{"compound": "ScTi4N5 (scandium titanium nitride)", "space_group": "C2/m", "method": "isotropic Eliashberg theory in r2SCAN", "isotropic Migdal–Eliashberg critical temperature [K]": 5.9}